Computed values

DFT-HSE06 run on CoLaNiP2, (100)-oriented slab, approximately 8 Å thick, with Y on the outermost La sites finished: calculated band gap = 0.00 eV